Computed values

With SOGGA, we obtain for CaZn₃Ga [#107] a density of electronic states g(E) within roughly 0.4 eV on either side of the Fermi level of 0.401 states/eV per atom.